Crystal  Space group  Method  Net moment [μB/atom]
tetragonal Ti5Ir4Ga  P4/mmm  DFT (r2SCAN)  0.03
orthorhombic Lu3Co  Pnma  DFT (r2SCAN)  0.00
orthorhombic CuH3IO6·H2O  P2_12_12_1  r2SCAN+rVV10  0.00
La5Ag2Bi  I4/mcm  DFT (r2SCAN)  0.06
tetragonal Y4Fe3IrSi4  P-4m2  DFT (r2SCAN)  0.04
monoclinic Cu2CoB2O6  P2_1/c  r2SCAN+U  0.00
monoclinic Na2Sr3US6  C2/m  r2SCAN+rVV10  0.00
orthorhombic Ag8VS6  Pmn2_1  DFT (r2SCAN)  0.07
orthorhombic Cr2IrPt  Pmm2  DFT (r2SCAN)  0.00
tetragonal CoNiRh4Ga2  P4/mmm  DFT (r2SCAN)  0.62
orthorhombic K3Ni(CO3)(PO4)  Pmmn  r2SCAN+U  0.00
monoclinic Ni2Pt6Ge  C2/m  DFT (r2SCAN)  0.29